HSE06@PBE gives a 2D sheet of 1T-HfSe2 (P-3m1) (2-layer-thick film) an ionization potential of 5.88 eV.

SCAN gives Sn (P6_3/mmc) a density of states within about 0.4 eV of the Fermi level of 0.090 states/eV per atom.

PBE gives the (010) surface of TeO2 (P212121) (4.9 Å film) (remark: doubtful: it includes the strain energy of another functional's geometry) a surface energy of 0.46 J/m2.

HSE06@PBE gives GaAs(110) (14.2 Å thick) a calculated smallest direct gap of 1.310 eV. Experiment gives bulk GaAs (zincblende, F-43m) a band gap of 1.43 eV.

LDA predicts that RbF (Fm-3m) has a lattice constant a of 5.467 Å, a density of 4.247 g/cm³, a mean distance to the nearest neighbour of 2.733 Å and a shortest distance between two atoms of 2.733 Å. When it is measured, a = 5.652 Å (fcc, 298 K) and the density is 3.843 g/cm³ (rock salt, polycrystal).

PET-MAD-S 1.6 (machine-learned potential) gives Li2La2Si2Ge (Cmc2_1) a bulk modulus of 61 GPa.

r²SCAN gives AuGa (C2) (remark: doubtful: the k-mesh, or the interpolation on it, may be too coarse) a density of states within about 0.4 eV of the Fermi level of 0.241 states/eV per atom.

PBE gives a neutral vacancy on the Sb sublattice (V_Sb) in GaSb (32-atom host supercell) a mean outward shift of the defect site's first shell of neighbours of -0.149 Å and a largest shift of a host atom of 0.661 Å.